Simulation summary

| crystal | symmetry | case | theory | DOS near EF (about ±0.2 eV) [states/eV per atom] |
|---|---|---|---|---|
| hexagonal Co2PBr | P-6m2 | (11-20) face, 8.0 Å thick film | PBEsol | 0.728 |